{"formula": "lanthanum platinum niobium oxide (LaPtNbO6)", "sg": "P21/c, No. 14", "xc": "r2SCAN", "volumetric mass density [g/cm^3]": 7.50, "cohesive energy (E_coh) [eV atom⁻¹]": 6.12}
{"formula": "zinc thiogallate", "sg": "Fd-3m, No. 227", "measured": "ZnGa2S4 (phase not stated): density = 3.8 g/cm³ (defect chalcopyrite structure uncertain)", "xc": "r2SCAN", "volumetric mass density [g/cm^3]": 4.25, "signed distance to the hull of all other phases (positive above) [meV per atom]": 118, "cohesive energy (E_coh) [eV atom⁻¹]": 3.48}